Computed values

DFT (r2SCAN) run on Ir (Fm-3m), freestanding 1.78-nm-thick (111)-oriented thin film, slab of 8 atomic layers, ordered O adlayer (7.8 atoms/nm²) on the top surface, 300 K, transport along [1-21] (remark: not checked against measurements) finished: ballistic conductance per unit width G/W = 32.9 G₀/nm, specific ballistic conductance G_b/A = 1.43 ×10¹⁵ S/m², (G_bal/A)/(G_bal/A)_bulk = 0.721, σ/σ_bulk (same constant τ) = 0.540, ballistic conductance normalised by that of the bare film for the same transport direction = 0.852